First-principles data

Compound, Space group, Theory, Main component V_zz of the EFG tensor at Ag [×10²¹ V/m²], Asymmetry parameter of the electric field gradient at Ag
Na4AgCl5, Immm, DFT (r2SCAN), 0.42, 0.70